Computed values

## hexagonal SiC (P6_3mc, hexagonal), 4H polytype, in shear on (10-11) along [-12-10], other stresses relaxed
RPBE results
remark: the same calculation in r2SCAN missed its lab check
ideal shear strength (first peak of the true stress): 35.0 GPa

## hexagonal TaN (P-6m2, hexagonal), WC-type structure, under a constant hydrostatic pressure of 8 GPa, in shear on (0001) along [1-100], other stresses relaxed, stress and strain counted from the hydrostatic state
DFT (PBEsol) results
remark: not checked against measurements
ideal shear strength (first peak of the true stress): 31.4 GPa
engineering shear strain at the peak stress: 15.7 %

## cubic W (Im-3m, cubic), in shear on (112) along [-1-11], other stresses relaxed
RPBE results
remark: the same calculation in r2SCAN missed its lab check
ideal shear strength (first peak of the true stress): 16.7 GPa

## cubic Rh (Fm-3m, cubic), in shear on (110) along [001], other stresses relaxed
DFT (PBEsol) results
remark: the same calculation in r2SCAN missed its lab check; in r2SCAN an instability sets in before the peak
ideal shear strength (first peak of the true stress): 36.1 GPa